Computed values

Crystal & Space group & Case & Method & Remark & Result \\
\hline
(101) surface of α-cristobalite SiO2 with a single-silanol density of 4.9 nm⁻² & - & etch step (*O)3Si(CH3) + HCl(g) → (*O)3SiCl + CH4(g) (HCl replacing CH3), 1.63 nm² supercell & r2SCAN+rVV10 & not checked against measurements & adsorption energy of the pre-reaction complex (negative if exothermic) -0.40 eV; net energy change from isolated reactants to isolated products -0.87 eV; ΔE_rxn (separated reactants → separated products, best site found) -0.98 eV; reaction energy from separated reactants to adsorbed products -1.00 eV; E_des of the gaseous product 0.13 eV \\
bare TiN(100) & - & C atom (bonded to H and 2 C; one of 3 alike) of intact adsorbed (benzene)(1,3-cyclohexadiene)ruthenium, coverage 0.86 per nm² & PBEsol ΔSCF on r2SCAN+rVV10 geometries & its lab check passed, but had no case like this; partly dissociated, with a bond stretched by over 18% & C 1s binding energy (referenced to the Fermi level, calibrated to one measured line) 284.33 eV \\
amorphous mixed oxide of indium, gallium and zinc in the atomic proportions 1:4:1 & - & In atom (neighbours O at 2.00, 2.03, 2.08, 2.36 and 2.45 Å; nearest metal Ga at 3.01 Å; 4.17 Å from the defect) at interstitial H (charge 0; as H on metal; nearest metals Zn at 1.7 Å, Zn at 1.8 Å, Ga at 2.9 Å, Ga at 3.0 Å and In at 3.1 Å) & HSE06 on r2SCAN geometries & a learned potential made the glass; the structure isn't a minimum in HSE06; this form is never the stable one in HSE06 & l = 0 component of the spin population in the atom's PAW augmentation sphere -0.001 electrons; atomic p spin population (PAW sphere) 0.000 electrons; atomic d spin population ρd within the PAW radius 0.001 electrons \\
Si(100)-p(2×2) (clean, buckled dimers) & - & Xe atom (no bond to the surface) of reacted XeF2 (split into Xe (with no bond to the surface) and 2 × F (on Si)), surface concentration Γ = 0.85 nm⁻² & PBEsol ΔSCF on r2SCAN+rVV10 geometries & not checked against measurements; other products may be lower & ΔEB(Xe 3d5/2) relative to Xe bound to 2 F in XeF2(g) -4.21 eV \\
aqueous-phase ligand exchange between [WO2(OH)2(H2O)2] and H3PO4 yielding [WO2(H2PO4)(OH)(H2O)2] + H2O & - & ligand, in any protonation state: phosphate & ωB97M-V/SMD//B3LYP-D4 with 12 explicit outer waters plus a DLPNO-CCSD(T) correction found without them & not checked against measurements, and ωB97M-V/SMD's mean absolute error on binding constants is 1.8 log units & logarithm of the equilibrium constant (log_10 K) at 25 °C 2.1 \\
gas-phase reaction Sr(Me-amd)2 + H2O → Sr(OH)(Me-amd) + HMe-amd & - & Me-amd: N,N'-dimethylacetamidinato & transition-state theory on r2SCAN-D4//PBE0-D3(BJ) & not checked against measurements; the saddle lies below the separated products; the reactants first form a complex; the barrier from the reactants' complex may be much higher & log10 k_eff (s⁻¹) per molecule at 100 Pa co-reactant pressure and 200 °C 5.8; log10 k_eff (s⁻¹) per molecule at 100 Pa co-reactant pressure and 300 °C 6.4; log10 k_eff (s⁻¹) per molecule at 100 Pa co-reactant pressure and 400 °C 6.9 \\
a-Si3N4 with an areal density of 4.3 per nm² for NH2 and 4.3 per nm² for NH & - & MoCl5 adsorbed on a full inhibitor layer of CF3C2H4SH (bound by CF3C2H4SH + NH2* → C3H4SF3* + NH3; 3.4 per nm²), less one molecule per cell,, 1.16 nm² surface unit cell & r2SCAN+rVV10 & one patch of a glass that a learned potential made; the reference layer relaxed to a lower form; the slab has a lower form & shortest Cl–H distance between the molecule and the surface (Cl in the molecule, H in the surface) 2.45 Å; shortest Mo–N distance between the molecule and the surface (Mo in the molecule, N in the surface) 2.43 Å; precursor Mo height above the top non-hydrogen atom of the undisturbed layer -1.8 Å; net Bader charge of the adsorbed molecule -0.29 e \\
an isolated pair of neutral B and Sr atoms & - & lowest electronic state found, relative to the separate atoms & scalar-relativistic ωB97M-V & not checked against measurements & interaction energy at a separation of 0.9 Å 68.75 eV; interaction energy at a separation of 1 Å 43.94 eV; interaction energy at a separation of 1.1 Å 28.38 eV; interaction energy at a separation of 1.2 Å 18.73 eV; interaction energy at a separation of 1.3 Å 12.74 eV; interaction energy at a separation of 1.4 Å 8.935 eV \\
amorphous mixed oxide of indium, gallium and zinc in the atomic proportions 2:2:1 & - & O atom (bonded to 1 In, 1 Ga and 1 Zn at 1.86 to 2.11 Å), quenched sample no. 2, free of defects & HSE06 on r2SCAN geometries & such values missed their lab check; a learned potential made the glass & ¹⁷O quadrupole coupling constant (C_Q) 4.95 MHz \\
C2H6 bound to the silicon-terminated (10-11) face of hexagonal-phase MoSi2 & - & - & optB88-vdW//rev-vdW-DF2 & the same calculation in rev-vdW-DF2 missed its lab check & surface binding energy of the adsorbate, Eb (negative if bound) -0.31 eV; formation energy ΔEf with respect to gaseous CH4 and H2 0.41 eV \\
NiAl & Pm-3m & Cl trapped at a vacancy of Al & RPBE on rescaled r2SCAN geometries & not checked against measurements; the small cell strains the interstitial, raising its energy; the lone vacancy reconstructs, with one Ni atom moved from its own site to a site of Al & common logarithm of the vacancy content per matrix atom that puts half of the Cl in Cl–vacancy complexes at 100 °C -49.0; common logarithm of the vacancy content per matrix atom that puts half of the Cl in Cl–vacancy complexes at 400 °C -27.3; common logarithm of the vacancy content per matrix atom that puts half of the Cl in Cl–vacancy complexes at 800 °C -17.2 \\
tetragonal (P42/nmc) HfO2 with Sm on 6.25% of the cation sites and compensating vacancies on 1.56% of the O sites & - & stress-free, one quasi-random Hf30Sm2O63 cell & LDA & the same calculation in r2SCAN+rVV10 missed its lab check; the tetragonal cell is distorted, and is tetragonal only on average & mean static k value at fixed strain 38.4; smallest principal static relative permittivity, strain-clamped 22.9; intermediate principal static dielectric constant at constant strain 42.8; largest principal static dielectric constant at fixed strain 49.5 \\
amorphous In2O3 & - & O atom (bonded to 4 In; 3.25 Å from the defect) at an O vacancy (charge 0; the missing O was bonded to 3 In; nearest metals In at 1.5 Å, In at 1.8 Å, In at 3.0 Å, In at 3.6 Å and In at 3.7 Å) & LAK on r2SCAN geometries & such values missed their lab check; a learned potential made the glass; the sign means little, as η is near 1 & ¹⁷O quadrupole coupling constant (C_Q) 2.26 MHz \\
lithium- and aluminum-codoped wurtzite ZnO, with 4.17% and 4.17% of cation sites occupied, respectively & - & zero pressure, one Zn44Li2Al2O48 SQS & r2SCAN+rVV10 & - & effective coordination number of zinc 4.0; average bond distance of Zn to its bonded neighbors 1.965 Å; effective coordination number of lithium 4.0; average bond distance of Li to its bonded neighbors 1.960 Å; effective coordination number of aluminum 4.0; average bond distance of Al to its bonded neighbors 1.786 Å \\
La/Ta co-substituted Pca2₁ HfO2 (La on 6.25% of cation sites, Ta on 6.25% of cation sites) & - & (001) film with εxx = εyy = +2% in the film plane, one quasirandom Hf28La2Ta2O64 supercell, monodomain, index 1 for the long axis, index 3 for the polarization direction relative to fluorite & r2SCAN & not checked against measurements & stiffness matrix element C11 78 GPa; stiffness matrix element C22 331 GPa; stiffness matrix element C33 331 GPa; stiffness matrix element C23 89 GPa; stiffness matrix element C13 7 GPa; stiffness matrix element C12 4 GPa \\
HF2⁻ attack on a Si(NH2)3-NHSi(CH3)3 cluster representing SiCN with Si–N bond rupture in aqueous medium & - & microsolvated by 3 extra waters, 1 mol/L etchant, associative route & ωB97M-V/SMD//B3LYP-D4 & this method missed its lab check & relative Gibbs energy of TS4 (Si-N bond breaking, 25 °C, separated reactants set to zero) 7.6 kJ mol⁻¹; Gibbs energy ΔG of the post-reactive complex relative to the reactants at infinite separation (25 °C) -19.4 kJ mol⁻¹ \\